Q: What does SevenNet-l3i5 (machine-learned potential) give for barium strontium rhodium oxide (BaSrRh₂O₆) (P3m1) (remark: without LO-TO splitting)?
A: The maximum zone-center phonon frequency (no LO-TO splitting) is 584 cm-1.

Q: What does SevenNet-0 (machine-learned potential) give for La$_{4}$AgS$_{7}$ (C2/m) (remark: without LO-TO splitting)?
A: The maximum zone-center phonon frequency (no LO-TO splitting) is 286 cm-1.